First-principles data

Compound  Space group  Case  Functional  Remark  Result
TiZrBa2O6  P4/mmm  -1.6% isotropic strain within the (100) plane  DFT-PBEsol  -  E_strain 8.023 meV per atom; mean in-plane normal stress in the tension-positive convention -5.931 GPa
Ga5As3Sb2  R3m  +3.6% biaxial strain in the (11-20) plane  DFT-PBEsol  -  E_strain 22.97 meV per atom; mean in-plane normal stress in the tension-positive convention 4.055 GPa
ordered Sn0.5Ge0.5Se  R-3m  -1% isotropic strain within the (0001) plane  PBEsol+SOC  -  E_strain 1.375 meV per atom; mean in-plane normal stress in the tension-positive convention -0.935 GPa
ordered Hf0.25Ti0.75N  C2/m  (001)-plane biaxial strain: +4.5%, cell clamped out of plane  GFN1-xTB (tight binding)  -  E_strain 54.55 meV per atom; mean in-plane normal stress in the tension-positive convention 17.63 GPa
Sn2GeTe3  P-3m1  +0.8% uniaxial strain along [1-100]  DFT-PBE  -  E_strain 0.325 meV per atom; axial stress under uniaxial loading (tensile positive) 0.478 GPa
scandium oxide  R-3c  uniaxially strained by +2% along [0001], zero transverse strain  DFT-PBEsol  -  E_strain 3.265 meV per atom; axial stress under uniaxial loading (tensile positive) 4.968 GPa
Zn4MnS5  P3m1  -2.4% isotropic strain within the (11-20) plane  MACE-MPA-0+D3(BJ) (machine-learned potential)  -  E_strain 7.703 meV per atom; mean in-plane normal stress in the tension-positive convention -2.516 GPa
Ge3Si  P-4m2  -2% biaxial strain in the (100) plane  DFT (r2SCAN)  -  E_strain 10.52 meV per atom; mean in-plane normal stress in the tension-positive convention -3.914 GPa
KLaZr2O6  I-42m  +1.6% biaxial strain in the (001) plane, other dimensions held  PET-MAD-S 1.6 (machine-learned potential)  -  E_strain 7.432 meV per atom; mean in-plane normal stress in the tension-positive convention 5.187 GPa
1T-hafnium disulfide  P-3m1  (0001)-plane biaxial strain: +2%, cell clamped out of plane  PBE+D3(BJ)  -  E_strain 8.628 meV per atom; mean in-plane normal stress in the tension-positive convention 3.210 GPa
GaAlO3  R3c  -3% biaxial strain in the (0001) plane, other dimensions held  PET-OMat-S (machine-learned potential)  -  E_strain 30.96 meV per atom; mean in-plane normal stress in the tension-positive convention -18.89 GPa
ordered Ta0.5Nb0.5P  Imm2  +0.5% isotropic strain within the (001) plane  DFT (r2SCAN)  -  E_strain 0.979 meV per atom; mean in-plane normal stress in the tension-positive convention 2.079 GPa
Ga3AsSb2  I-4m2  -2.4% uniaxial deformation along [001]  MACE-MPA-0+D3(BJ) (machine-learned potential)  -  E_strain 2.003 meV per atom; axial stress under uniaxial loading (tensile positive) -0.979 GPa
TiGe2O6  C2  +3% uniaxial strain along [001], other dimensions held  DFT-PBEsol  -  E_strain 1.758 meV per atom; axial stress under uniaxial loading (tensile positive) 1.583 GPa
CuBa2HgO4  P4/mmm  +1.5% uniaxial deformation along [100]  MACE-MPA-0 (machine-learned potential)  -  E_strain 1.343 meV per atom; axial stress under uniaxial loading (tensile positive) 1.498 GPa
ordered Sc0.8In0.2N  R-3m  -1.5% uniaxial deformation along [11-20]  PET-MAD-S 1.6 (machine-learned potential)  -  E_strain 3.096 meV per atom; axial stress under uniaxial loading (tensile positive) -5.821 GPa
Ga2S2Te  I41md  +2.4% isotropic strain within the (001) plane  r2SCAN+D3(BJ)  -  E_strain 6.011 meV per atom; mean in-plane normal stress in the tension-positive convention 1.657 GPa
MoVSeTe3  -  2D slab, biaxial strain ε∥ = +2.4%  CHGNet 0.3.0 (machine-learned potential)  -  E_strain 3.438 meV per atom; mean normal membrane stress (tension positive) 0.395 N/m
CLYC (CLYC)  -  uniaxially strained by -2.4% along [001], zero transverse strain  DFT-PBE  -  E_strain 1.830 meV per atom; axial stress under uniaxial loading (tensile positive) -0.764 GPa
C3Si  P3m1  applied [0001]–[1-100] shear of +2.4%  PET-MAD-S 1.6 (machine-learned potential)  -  E_strain 3.426 meV per atom; shearing stress 5.545 GPa
Ni8CoFe3  P2/m  (010)-plane biaxial strain: +3%, cell clamped out of plane  MACE-MPA-0 (machine-learned potential)  -  E_strain 25.65 meV per atom; mean in-plane normal stress in the tension-positive convention 11.38 GPa
Ga2BAs3  P3m1  (10-10)-plane biaxial strain: +3.6%, cell clamped out of plane  PET-MAD-S 1.6 (machine-learned potential)  -  E_strain 29.96 meV per atom; mean in-plane normal stress in the tension-positive convention 6.213 GPa
MoW2Si6  C2/m  +0.75% uniaxial deformation along [100]  PET-OMat-S (machine-learned potential)  -  E_strain 0.986 meV per atom; axial stress under uniaxial loading (tensile positive) 3.074 GPa
AgCuBr2  R3m  -3% uniaxial deformation along [0001]  DFT-PBEsol  -  E_strain 2.464 meV per atom; axial stress under uniaxial loading (tensile positive) -1.008 GPa
Hf5CN4  R-3m  -2.4% isotropic strain within the (0001) plane  PET-MAD-S 1.6 (machine-learned potential)  -  E_strain 17.31 meV per atom; mean in-plane normal stress in the tension-positive convention -10.06 GPa
Ga3PSb2  Imm2  -1.2% isotropic strain within the (010) plane  DFT (r2SCAN)  -  E_strain 3.353 meV per atom; mean in-plane normal stress in the tension-positive convention -1.701 GPa
SnAgAu2  P-6m2  -2% isotropic strain within the (0001) plane  DFT (LDA)  doubtful  E_strain 2.360 meV per atom
ordered InSb0.25As0.75  P-43m  applied [110]–[001] shear of +2.25%  DFT-PBEsol  -  E_strain 1.265 meV per atom; shearing stress 0.662 GPa
Hf3Mo2CrN6  P3m1  -2% uniaxial strain along [11-20]  SevenNet-l3i5 (machine-learned potential)  not the ground state  E_strain 3.640 meV per atom; axial stress under uniaxial loading (tensile positive) -5.478 GPa
Sr2CuO2I2  -  sheet, -0.5% biaxial strain in its plane  PET-OMAD-S (machine-learned potential)  -  E_strain 0.488 meV per atom; mean normal membrane stress (tension positive) -0.696 N/m
CoScLiH5  P4/nmm  -1.5% isotropic strain within the (001) plane  DFT-PBE  -  E_strain 1.963 meV per atom; mean in-plane normal stress in the tension-positive convention -2.265 GPa
silicon dicarbide  P-3m1  -0.5% isotropic strain within the (0001) plane  optB86b-vdW  -  E_strain 0.845 meV per atom; mean in-plane normal stress in the tension-positive convention -2.873 GPa